Cu<sub>Si</sub><sup>×</sup> (3-fold site) in Ca<sub>2</sub>LaCu<sub>4</sub>Si<sub>4</sub> (space group Immm) (supercell size: 33 atoms) was studied in LDA, where its density of states within about 0.4 eV of the Fermi level equals 0.451 states/eV per atom.